Relaxed structures from a DFT study of the reaction O-H* + SiH2(NMe2)2 → O-SiH2(NMe2)* + HNMe2 (first ligand exchange) on hydroxylated α-Al2O3(0001), with 15.3 bridging OH per nm²

They can include metastable forms, forms that only their symmetry keeps from distorting, and reference structures, such as a clean host or a free molecule. Many lattices were held, and may come from another functional. Learned potentials proposed many of the starting structures, and made any amorphous part.

A slab (49 Al, 2 C, 28 H, 1 N, 84 O and 1 Si atoms), relaxed in r2SCAN+rVV10 with the first 35 atoms held:
165
Lattice="12.5758 0 0 -6.2879 10.891 0 0 0 25" pbc="T T F"
Al 0.001 0 6
Al 8.085 1.556 6
Al 3.594 3.112 6
Al -0.897 4.668 6
Al 7.187 6.224 6
Al 2.696 7.78 6
Al -1.796 9.335 6
O 11.002 0.59 6.137
O 1.299 1.069 6.137
O 3.871 1.453 6.137
O 6.511 2.146 6.137
O 9.383 2.625 6.137
O -0.621 3.009 6.137
O 2.019 3.702 6.137
O 4.892 4.181 6.137
O 7.464 4.565 6.137
O -2.472 5.258 6.137
O 0.401 5.737 6.137
O 2.972 6.121 6.137
O 5.612 6.814 6.137
O -4.091 7.293 6.137
O -1.519 7.677 6.137
O 1.121 8.369 6.137
O 3.994 8.848 6.137
O 6.565 9.233 6.137
O -3.37 9.925 6.137
O -0.498 10.404 6.137
O 2.074 10.789 6.137
Al 5.391 1.038 7.002
Al 0.899 2.594 7.002
Al 8.984 4.149 7.002
Al 4.492 5.705 7.002
Al 0.001 7.261 7.002
Al -4.491 8.817 7.002
Al 3.594 10.373 7.002
Al 2.696 0.519 7.278
Al 10.78 2.075 7.278
Al 6.289 3.631 7.278
Al 1.798 5.187 7.279
Al -2.694 6.742 7.278
Al 5.39 8.298 7.279
Al 0.899 9.855 7.277
O 4.277 0.066 8.277
O 6.789 0.559 8.277
O 9.599 0.932 8.278
O -0.214 1.622 8.277
O 2.297 2.114 8.274
O 5.108 2.487 8.276
O 7.869 3.178 8.279
O 10.38 3.672 8.274
O 0.617 4.045 8.276
O 3.377 4.736 8.281
O 5.889 5.226 8.274
O 8.7 5.6 8.276
O -1.112 6.29 8.278
O 1.399 6.784 8.277
O 4.205 7.153 8.282
O 6.97 7.847 8.277
O -3.093 8.338 8.275
O -0.281 8.711 8.277
O 2.478 9.403 8.278
O 4.991 9.894 8.277
O -4.773 10.267 8.276
Al 0.002 0.001 9.149
Al 3.595 3.109 9.147
Al -0.896 4.665 9.148
Al 7.185 6.222 9.147
Al 2.693 7.782 9.15
Al -1.795 9.334 9.145
Al 8.088 1.555 9.15
Al 5.391 1.037 9.605
Al 0.898 2.596 9.606
Al 8.982 4.151 9.605
Al 4.484 5.705 9.611
Al -0.001 7.261 9.606
Al -4.494 8.819 9.605
Al 3.594 10.374 9.608
O -0.627 3.235 10.447
O 8.363 0.12 10.462
O 11.188 0.48 10.463
O 1.113 0.966 10.461
O 3.873 1.674 10.458
O 6.699 2.031 10.464
O 9.196 2.521 10.462
O 2.212 3.584 10.457
O 4.711 4.073 10.459
O 7.464 4.789 10.459
O -2.286 5.147 10.461
O 0.22 5.64 10.467
O 2.954 6.34 10.479
O 5.799 6.7 10.457
O 8.296 7.188 10.457
O -1.523 7.9 10.456
O 1.307 8.255 10.469
O 3.805 8.74 10.457
O 6.565 9.46 10.457
O -3.185 9.815 10.46
O -0.682 10.297 10.46
Al 2.697 0.518 11.382
Al 10.782 2.079 11.381
Al 6.295 3.628 11.381
Al 1.797 5.164 11.403
Al -2.701 6.739 11.375
Al 5.397 8.302 11.379
Al 0.903 9.85 11.382
Al 12.555 0.027 11.719
Al 8.066 1.573 11.719
Al 3.581 3.126 11.711
Al -0.909 4.69 11.712
Al 7.162 6.245 11.714
Al 2.683 7.786 11.715
Al -1.821 9.357 11.708
O 0.627 4.21 12.534
O 4.239 7.322 12.528
O 6.945 0.433 12.605
H 4.826 0.598 12.641
O 9.608 1.105 12.565
O -0.42 1.553 12.62
O 2.459 1.997 12.607
H 0.326 2.18 12.635
O 5.122 2.65 12.56
O 7.664 3.096 12.624
O -2.039 3.565 12.605
H 8.421 3.709 12.646
O 3.186 4.648 12.609
O 6.045 5.108 12.607
H 3.93 5.276 12.621
O 8.704 5.77 12.562
O -1.319 6.223 12.614
H -0.611 6.89 12.576
O 6.769 7.769 12.618
O -2.947 8.225 12.595
H 7.525 8.382 12.639
O -0.28 8.872 12.552
O 2.273 9.303 12.63
O 5.139 9.784 12.598
O -4.767 10.439 12.562
O -2.216 10.874 12.621
O 1.594 6.676 12.706
H 3.034 9.911 12.663
H 7.337 0.149 13.435
H 2.868 1.705 13.426
H -1.627 3.278 13.425
H 6.457 4.818 13.426
H -2.56 7.952 13.431
H 5.516 9.488 13.431
H 9.775 1.373 13.469
H 5.294 2.912 13.465
H 0.812 4.473 13.461
H 8.86 6.049 13.465
H 4.399 7.487 13.457
H -0.13 9.121 13.466
H -4.603 10.705 13.467
Si 1.587 6.694 14.334
H 0.599 7.689 14.827
H 2.932 7.02 14.877
H 3.073 4.438 15.14
N 1.117 5.19 15.06
H -0.936 5.624 15.1
H 1.808 3.231 15.388
H -0.523 3.945 15.48
C 2.102 4.267 15.606
C -0.212 4.992 15.617
H 2.197 4.371 16.696
H -0.248 5.206 16.696

A slab (49 Al, 2 C, 28 H, 1 N, 84 O and 1 Si atoms), relaxed in r2SCAN+rVV10 with the first 35 atoms held:
165
Lattice="12.5758 0 0 -6.2879 10.891 0 0 0 25" pbc="T T F"
Al 0.001 0 6
Al 8.085 1.556 6
Al 3.594 3.112 6
Al -0.897 4.668 6
Al 7.187 6.224 6
Al 2.696 7.78 6
Al -1.796 9.335 6
O 11.002 0.59 6.137
O 1.299 1.069 6.137
O 3.871 1.453 6.137
O 6.511 2.146 6.137
O 9.383 2.625 6.137
O -0.621 3.009 6.137
O 2.019 3.702 6.137
O 4.892 4.181 6.137
O 7.464 4.565 6.137
O -2.472 5.258 6.137
O 0.401 5.737 6.137
O 2.972 6.121 6.137
O 5.612 6.814 6.137
O -4.091 7.293 6.137
O -1.519 7.677 6.137
O 1.121 8.369 6.137
O 3.994 8.848 6.137
O 6.565 9.233 6.137
O -3.37 9.925 6.137
O -0.498 10.404 6.137
O 2.074 10.789 6.137
Al 5.391 1.038 7.002
Al 0.899 2.594 7.002
Al 8.984 4.149 7.002
Al 4.492 5.705 7.002
Al 0.001 7.261 7.002
Al -4.491 8.817 7.002
Al 3.594 10.373 7.002
Al 2.696 0.519 7.278
Al 10.78 2.075 7.278
Al 6.289 3.631 7.279
Al 1.797 5.187 7.279
Al -2.694 6.743 7.278
Al 5.391 8.299 7.279
Al 0.898 9.855 7.278
O 4.276 0.066 8.278
O 6.788 0.558 8.277
O 9.598 0.932 8.279
O -0.215 1.624 8.278
O 2.297 2.115 8.275
O 5.108 2.487 8.277
O 7.87 3.178 8.279
O 10.381 3.671 8.275
O 0.617 4.045 8.278
O 3.377 4.736 8.283
O 5.889 5.226 8.274
O 8.7 5.599 8.276
O -1.111 6.288 8.278
O 1.399 6.782 8.276
O 4.205 7.153 8.282
O 6.969 7.846 8.277
O -3.095 8.339 8.273
O -0.281 8.71 8.276
O 2.479 9.404 8.276
O 4.992 9.896 8.275
O -4.774 10.268 8.276
Al 0.002 0.001 9.148
Al 3.596 3.109 9.149
Al -0.897 4.665 9.147
Al 7.185 6.222 9.146
Al 2.692 7.783 9.144
Al 8.086 1.554 9.154
Al -1.796 9.332 9.151
Al 5.39 1.035 9.608
Al 0.899 2.596 9.606
Al 8.98 4.148 9.605
Al 4.486 5.705 9.61
Al 0 7.265 9.607
Al -4.492 8.819 9.604
Al 3.592 10.376 9.607
O -1.531 7.894 10.445
O 8.363 0.12 10.464
O 11.188 0.479 10.463
O 1.113 0.965 10.46
O 3.871 1.677 10.459
O 6.698 2.033 10.464
O 9.198 2.52 10.465
O -0.623 3.237 10.454
O 2.208 3.588 10.462
O 4.708 4.075 10.461
O 7.463 4.788 10.459
O -2.286 5.143 10.461
O 0.222 5.641 10.476
O 2.957 6.342 10.48
O 5.8 6.7 10.456
O 8.295 7.187 10.456
O 1.317 8.258 10.458
O 3.812 8.741 10.452
O 6.566 9.46 10.456
O -3.186 9.811 10.463
O -0.687 10.294 10.46
Al 2.699 0.516 11.381
Al 10.783 2.076 11.382
Al 6.292 3.627 11.384
Al 1.804 5.175 11.4
Al -2.703 6.741 11.368
Al 5.402 8.301 11.375
Al 0.897 9.852 11.391
Al 12.555 0.022 11.716
Al 8.067 1.572 11.725
Al 3.577 3.128 11.715
Al -0.917 4.688 11.711
Al 7.162 6.242 11.713
Al 2.693 7.799 11.702
Al -1.814 9.355 11.723
O 0.628 4.222 12.545
H -0.599 6.878 12.521
O 4.242 7.321 12.523
O -0.271 8.893 12.523
O 6.934 0.446 12.591
H 4.829 0.588 12.647
O 9.612 1.104 12.566
O -0.418 1.547 12.62
O 2.448 2 12.604
H 0.344 2.153 12.631
O 5.115 2.658 12.565
O 7.665 3.098 12.625
O -2.032 3.562 12.613
H 8.419 3.714 12.645
O 3.171 4.649 12.619
O 6.046 5.108 12.608
H 3.919 5.273 12.645
O 8.708 5.768 12.56
O -1.314 6.224 12.605
O 6.772 7.767 12.616
O -2.943 8.219 12.6
H 7.528 8.38 12.637
O 2.284 9.309 12.625
O 5.143 9.78 12.598
O -4.768 10.436 12.561
O -2.225 10.878 12.621
O 1.59 6.706 12.706
H 3.037 9.928 12.652
H 7.238 0.136 13.448
H 2.854 1.707 13.425
H -1.618 3.262 13.427
H 6.459 4.814 13.425
H -2.557 7.946 13.436
H 0 8.708 13.442
H 5.529 9.48 13.426
H 9.773 1.374 13.471
H 5.275 2.93 13.469
H 0.824 4.404 13.468
H 8.858 6.056 13.461
H 4.411 7.486 13.45
H -4.604 10.704 13.466
Si 1.605 6.744 14.329
H 1.131 5.44 14.869
H 2.952 7.04 14.876
N 0.545 7.938 15.027
H -1.134 6.675 15.052
H 2.026 9.413 15.203
H -1.459 8.362 15.509
C -0.736 7.537 15.595
H 0.387 9.949 15.623
C 1.097 9.112 15.691
H -0.656 7.28 16.662
H 1.295 8.934 16.759

A slab (49 Al, 2 C, 28 H, 1 N, 84 O and 1 Si atoms), relaxed in r2SCAN+rVV10 with the first 35 atoms held:
165
Lattice="12.5758 0 0 -6.2879 10.891 0 0 0 25" pbc="T T F"
Al 0.001 0 6
Al 8.085 1.556 6
Al 3.594 3.112 6
Al -0.897 4.668 6
Al 7.187 6.224 6
Al 2.696 7.78 6
Al -1.796 9.335 6
O 11.002 0.59 6.137
O 1.299 1.069 6.137
O 3.871 1.453 6.137
O 6.511 2.146 6.137
O 9.383 2.625 6.137
O -0.621 3.009 6.137
O 2.019 3.702 6.137
O 4.892 4.181 6.137
O 7.464 4.565 6.137
O -2.472 5.258 6.137
O 0.401 5.737 6.137
O 2.972 6.121 6.137
O 5.612 6.814 6.137
O -4.091 7.293 6.137
O -1.519 7.677 6.137
O 1.121 8.369 6.137
O 3.994 8.848 6.137
O 6.565 9.233 6.137
O -3.37 9.925 6.137
O -0.498 10.404 6.137
O 2.074 10.789 6.137
Al 5.391 1.038 7.002
Al 0.899 2.594 7.002
Al 8.984 4.149 7.002
Al 4.492 5.705 7.002
Al 0.001 7.261 7.002
Al -4.491 8.817 7.002
Al 3.594 10.373 7.002
Al 2.696 0.518 7.278
Al 10.78 2.075 7.279
Al 6.288 3.63 7.278
Al 1.797 5.187 7.279
Al -2.693 6.743 7.278
Al 5.389 8.3 7.279
Al 0.899 9.855 7.278
O 4.278 0.064 8.278
O 6.788 0.56 8.277
O 9.598 0.935 8.278
O -0.214 1.624 8.278
O 2.297 2.114 8.274
O 5.107 2.488 8.277
O 7.868 3.18 8.282
O 10.379 3.671 8.275
O 0.617 4.045 8.278
O 3.377 4.735 8.282
O 5.888 5.226 8.277
O 8.697 5.599 8.278
O -1.11 6.286 8.278
O 1.402 6.78 8.278
O 4.204 7.152 8.283
O 6.969 7.847 8.276
O -3.093 8.338 8.272
O -0.279 8.709 8.276
O 2.479 9.406 8.275
O 4.992 9.897 8.274
O -4.772 10.268 8.275
Al 3.594 3.108 9.145
Al -0.897 4.664 9.146
Al 7.183 6.226 9.142
Al 0.002 0.001 9.151
Al 8.086 1.554 9.155
Al 2.693 7.788 9.151
Al -1.792 9.329 9.151
Al 5.392 1.029 9.606
Al 0.895 2.592 9.606
Al 8.977 4.151 9.606
Al 4.485 5.707 9.608
Al 0.007 7.262 9.608
Al -4.49 8.822 9.601
Al 3.593 10.38 9.609
O 8.302 7.186 10.448
O -1.525 7.89 10.445
O 3.811 8.742 10.448
O 6.57 9.468 10.449
O 8.362 0.126 10.461
O 11.19 0.487 10.46
O 1.116 0.965 10.462
O 3.869 1.668 10.455
O 6.694 2.035 10.463
O 9.191 2.526 10.468
O -0.626 3.237 10.453
O 2.205 3.581 10.461
O 4.7 4.075 10.467
O 7.455 4.795 10.468
O -2.288 5.145 10.46
O 0.224 5.637 10.476
O 2.967 6.327 10.492
O 5.796 6.707 10.462
O 1.325 8.246 10.459
O -3.179 9.804 10.462
O -0.68 10.29 10.46
Al 2.701 0.497 11.382
Al 10.778 2.078 11.384
Al 6.281 3.63 11.371
Al 1.805 5.169 11.404
Al -2.697 6.74 11.369
Al 5.402 8.333 11.38
Al 0.911 9.845 11.388
Al -0.014 0.035 11.724
Al 8.057 1.583 11.729
Al 3.56 3.089 11.706
Al -0.916 4.686 11.709
Al 7.175 6.264 11.699
Al 2.718 7.781 11.717
Al -1.798 9.345 11.724
O 0.627 4.214 12.545
H -0.598 6.875 12.53
O -0.255 8.885 12.524
O 6.934 0.447 12.596
H 4.845 0.568 12.642
O 9.601 1.122 12.567
O -0.419 1.559 12.62
O 2.442 1.971 12.603
H 0.334 2.177 12.633
O 5.116 2.669 12.551
O 7.639 3.124 12.62
O -2.041 3.569 12.606
H 8.397 3.736 12.645
O 3.155 4.593 12.64
O 5.989 5.172 12.613
O 8.698 5.769 12.564
O -1.312 6.219 12.607
O 4.263 7.457 12.6
O 6.788 7.785 12.596
O -2.932 8.214 12.599
H 7.536 8.407 12.629
O 2.291 9.309 12.605
O 5.129 9.816 12.571
H 3.059 9.909 12.639
O -4.764 10.424 12.556
O -2.215 10.867 12.62
H 3.98 5.093 12.659
O 1.618 6.681 12.708
H 4.68 6.648 12.907
H 7.258 0.126 13.441
H 2.837 1.687 13.431
H -1.643 3.274 13.43
H 6.378 4.875 13.443
H -2.547 7.944 13.437
H 0.042 8.701 13.437
H 5.375 9.441 13.42
H 9.775 1.354 13.479
H 5.303 2.848 13.472
H 0.802 4.416 13.469
H 8.844 6.074 13.461
H -4.603 10.668 13.468
Si 1.637 6.71 14.337
H 1.06 5.435 14.854
H 2.995 6.903 14.886
N 0.627 7.958 15.019
H -1.1 6.764 15.086
H 2.184 9.355 15.169
H -1.356 8.473 15.502
C -0.665 7.623 15.604
H 0.574 9.991 15.563
C 1.237 9.118 15.655
H -0.589 7.388 16.676
H 1.416 8.955 16.729

A slab (49 Al, 2 C, 28 H, 1 N, 84 O and 1 Si atoms), relaxed in r2SCAN+rVV10 with the first 35 atoms held:
165
Lattice="12.5758 0 0 -6.2879 10.891 0 0 0 25" pbc="T T F"
Al 0.001 0 6
Al 8.085 1.556 6
Al 3.594 3.112 6
Al -0.897 4.668 6
Al 7.187 6.224 6
Al 2.696 7.78 6
Al -1.796 9.335 6
O 11.002 0.59 6.137
O 1.299 1.069 6.137
O 3.871 1.453 6.137
O 6.511 2.146 6.137
O 9.383 2.625 6.137
O -0.621 3.009 6.137
O 2.019 3.702 6.137
O 4.892 4.181 6.137
O 7.464 4.565 6.137
O -2.472 5.258 6.137
O 0.401 5.737 6.137
O 2.972 6.121 6.137
O 5.612 6.814 6.137
O -4.091 7.293 6.137
O -1.519 7.677 6.137
O 1.121 8.369 6.137
O 3.994 8.848 6.137
O 6.565 9.233 6.137
O -3.37 9.925 6.137
O -0.498 10.404 6.137
O 2.074 10.788 6.137
Al 5.39 1.038 7.002
Al 0.899 2.594 7.002
Al 8.984 4.149 7.002
Al 4.492 5.705 7.002
Al 0.001 7.261 7.002
Al -4.49 8.817 7.002
Al 3.594 10.373 7.002
Al 2.696 0.519 7.278
Al 10.78 2.075 7.279
Al 6.289 3.631 7.279
Al 1.797 5.187 7.279
Al -2.694 6.742 7.278
Al 5.39 8.299 7.28
Al 0.899 9.855 7.278
O 4.277 0.066 8.277
O 6.789 0.559 8.277
O 9.599 0.932 8.278
O -0.214 1.623 8.277
O 2.297 2.114 8.274
O 5.108 2.487 8.277
O 7.869 3.178 8.279
O 10.38 3.672 8.274
O 0.617 4.045 8.277
O 3.377 4.736 8.282
O 5.889 5.226 8.274
O 8.7 5.6 8.276
O -1.112 6.29 8.279
O 1.399 6.784 8.277
O 4.205 7.153 8.283
O 6.97 7.847 8.278
O -3.093 8.338 8.275
O -0.281 8.711 8.277
O 2.478 9.403 8.278
O 4.991 9.895 8.277
O -4.774 10.267 8.277
Al 0.002 0.001 9.15
Al 3.595 3.109 9.148
Al -0.896 4.665 9.149
Al 7.185 6.222 9.147
Al 2.693 7.782 9.15
Al -1.795 9.333 9.146
Al 8.087 1.555 9.151
Al 5.391 1.037 9.606
Al 0.898 2.596 9.607
Al 8.982 4.15 9.606
Al 4.484 5.705 9.611
Al 0 7.261 9.606
Al -4.494 8.819 9.604
Al 3.593 10.374 9.608
O -0.627 3.234 10.448
O 8.363 0.119 10.462
O 11.188 0.48 10.464
O 1.113 0.966 10.462
O 3.873 1.674 10.458
O 6.699 2.031 10.464
O 9.196 2.52 10.462
O 2.211 3.584 10.459
O 4.711 4.073 10.459
O 7.464 4.789 10.459
O -2.286 5.146 10.462
O 0.22 5.64 10.469
O 2.954 6.34 10.479
O 5.799 6.7 10.457
O 8.296 7.188 10.458
O -1.523 7.9 10.456
O 1.307 8.255 10.468
O 3.805 8.74 10.457
O 6.565 9.46 10.458
O -3.186 9.814 10.46
O -0.683 10.297 10.459
Al 2.697 0.519 11.382
Al 10.782 2.079 11.382
Al 6.294 3.628 11.382
Al 1.797 5.165 11.406
Al -2.701 6.739 11.375
Al 5.397 8.302 11.379
Al 0.903 9.85 11.381
Al 12.555 0.026 11.72
Al 8.066 1.573 11.719
Al 3.581 3.126 11.712
Al -0.91 4.69 11.713
Al 7.162 6.244 11.714
Al 2.684 7.787 11.714
Al -1.821 9.357 11.709
O 0.625 4.212 12.538
O 4.24 7.322 12.527
O 6.944 0.433 12.605
H 4.826 0.598 12.642
O 9.608 1.104 12.565
O -0.42 1.552 12.621
O 2.457 1.997 12.607
H 0.328 2.177 12.637
O 5.121 2.65 12.561
O 7.664 3.096 12.624
O -2.039 3.564 12.606
H 8.421 3.708 12.646
O 3.185 4.648 12.611
O 6.045 5.107 12.607
H 3.929 5.276 12.623
O 8.704 5.769 12.562
O -1.319 6.224 12.614
H -0.611 6.89 12.574
O 6.769 7.768 12.618
O -2.945 8.224 12.597
H 7.525 8.382 12.64
O -0.279 8.872 12.551
O 2.273 9.303 12.63
O 5.14 9.784 12.598
O -4.767 10.439 12.562
O -2.217 10.874 12.622
O 1.594 6.678 12.706
H 3.033 9.912 12.663
H 7.336 0.148 13.435
H 2.864 1.706 13.428
H -1.626 3.275 13.425
H 6.456 4.817 13.426
H -2.556 7.948 13.431
H 5.513 9.487 13.432
H 9.773 1.373 13.469
H 5.291 2.914 13.466
H 0.804 4.48 13.464
H 8.86 6.049 13.465
H 4.399 7.484 13.457
H -0.127 9.117 13.465
H -4.602 10.702 13.468
Si 1.587 6.706 14.334
H 0.608 7.712 14.821
H 2.934 7.021 14.876
N 1.101 5.213 15.068
H -0.946 5.676 15.103
H 3.046 4.437 15.152
H 1.767 3.247 15.409
H -0.56 3.993 15.486
C 2.073 4.281 15.62
C -0.232 5.034 15.622
H 2.17 4.391 16.71
H -0.266 5.249 16.7

A slab (49 Al, 2 C, 28 H, 1 N, 84 O and 1 Si atoms), relaxed in r2SCAN+rVV10 with the first 35 atoms held:
165
Lattice="12.5758 0 0 -6.2879 10.891 0 0 0 25" pbc="T T F"
Al 0.001 0 6
Al 8.085 1.556 6
Al 3.594 3.112 6
Al -0.897 4.668 6
Al 7.187 6.224 6
Al 2.696 7.78 6
Al -1.796 9.335 6
O 11.002 0.59 6.137
O 1.299 1.069 6.137
O 3.871 1.453 6.137
O 6.511 2.146 6.137
O 9.383 2.625 6.137
O -0.621 3.009 6.137
O 2.019 3.702 6.137
O 4.892 4.181 6.137
O 7.464 4.565 6.137
O -2.472 5.258 6.137
O 0.401 5.737 6.137
O 2.972 6.121 6.137
O 5.612 6.814 6.137
O -4.091 7.293 6.137
O -1.519 7.677 6.137
O 1.121 8.369 6.137
O 3.994 8.848 6.137
O 6.565 9.233 6.137
O -3.37 9.925 6.137
O -0.498 10.404 6.137
O 2.074 10.789 6.137
Al 5.391 1.038 7.002
Al 0.899 2.594 7.002
Al 8.984 4.149 7.002
Al 4.492 5.705 7.002
Al 0.001 7.261 7.002
Al -4.491 8.817 7.002
Al 3.594 10.373 7.002
Al 2.696 0.518 7.279
Al 10.78 2.074 7.279
Al 6.289 3.631 7.277
Al 1.798 5.187 7.279
Al -2.694 6.743 7.277
Al 5.389 8.299 7.28
Al 0.9 9.854 7.277
O 4.278 0.067 8.277
O 6.788 0.56 8.275
O 9.599 0.933 8.276
O -0.214 1.624 8.279
O 2.296 2.119 8.282
O 5.109 2.49 8.277
O 7.87 3.178 8.277
O 10.381 3.671 8.275
O 0.62 4.043 8.282
O 3.376 4.73 8.283
O 5.886 5.223 8.278
O 8.698 5.599 8.274
O -1.113 6.289 8.277
O 1.399 6.78 8.277
O 4.204 7.15 8.282
O 6.97 7.846 8.276
O -3.092 8.339 8.273
O -0.281 8.711 8.274
O 2.479 9.403 8.274
O 4.992 9.895 8.274
O -4.773 10.268 8.277
Al 8.089 1.554 9.15
Al 3.599 3.109 9.147
Al -0.897 4.666 9.145
Al 7.184 6.222 9.144
Al -1.792 9.333 9.145
Al 0 0 9.154
Al 2.693 7.783 9.154
Al 5.394 1.037 9.604
Al 0.896 2.595 9.611
Al 8.978 4.149 9.603
Al 4.483 5.707 9.613
Al 0.004 7.26 9.605
Al -4.496 8.819 9.604
Al 3.593 10.371 9.608
O 3.867 1.675 10.446
O 8.306 7.187 10.448
O 3.805 8.737 10.449
O 8.362 0.123 10.458
O 11.188 0.478 10.463
O 1.11 0.965 10.462
O 6.699 2.036 10.459
O 9.196 2.521 10.461
O -0.625 3.232 10.46
O 2.205 3.596 10.497
O 4.694 4.078 10.478
O 7.462 4.791 10.457
O -2.292 5.147 10.457
O 0.206 5.626 10.459
O 2.96 6.316 10.48
O 5.799 6.7 10.461
O -1.514 7.901 10.458
O 1.312 8.254 10.455
O 6.565 9.46 10.455
O -3.181 9.81 10.457
O -0.678 10.298 10.462
Al 2.693 0.509 11.369
Al 10.778 2.068 11.382
Al 6.292 3.638 11.382
Al 1.773 5.179 11.402
Al -2.693 6.745 11.375
Al 5.393 8.305 11.397
Al 0.915 9.842 11.379
Al 12.552 0.013 11.73
Al 8.06 1.579 11.717
Al 3.583 3.113 11.71
Al -0.94 4.686 11.706
Al 7.183 6.257 11.703
Al 2.711 7.784 11.724
Al -1.81 9.355 11.709
O 5.133 2.642 12.527
O 6.95 0.436 12.615
H 4.835 0.597 12.619
O 9.601 1.106 12.562
O -0.425 1.542 12.626
O 2.46 1.974 12.594
H 0.328 2.158 12.644
O 7.656 3.106 12.623
O 10.52 3.554 12.601
H 8.416 3.715 12.649
O 0.587 4.222 12.582
O 6.037 5.138 12.596
O 8.712 5.769 12.559
O -1.322 6.214 12.615
O 1.542 6.668 12.564
H -0.578 6.842 12.606
O 4.244 7.387 12.59
O 6.791 7.776 12.598
O -2.934 8.224 12.599
H 7.537 8.399 12.624
O -0.275 8.882 12.575
O 2.279 9.308 12.611
O 5.12 9.783 12.58
H 3.049 9.904 12.648
O -4.761 10.429 12.554
O -2.21 10.876 12.618
O 3.165 4.581 12.733
H 4.517 6.461 12.666
H 7.389 0.139 13.418
H 2.885 1.645 13.391
H -1.652 3.268 13.425
H 6.431 4.866 13.43
H -2.528 7.934 13.421
H 5.368 9.409 13.43
H 9.775 1.359 13.469
H 5.311 2.784 13.456
H 0.678 4.546 13.481
H 8.865 6.058 13.459
H 1.621 6.597 13.517
H -0.144 9.224 13.461
H -4.598 10.665 13.468
Si 3.277 4.717 14.351
H 4.22 5.784 14.737
H 1.907 5.054 14.864
H 1.885 2.43 15.271
N 3.779 3.342 15.252
H 3.25 1.292 15.367
H 5.611 2.283 15.444
H 5.737 4.056 15.528
C 2.886 2.285 15.684
C 5.114 3.201 15.801
H 2.806 2.259 16.781
H 5.089 3.147 16.899
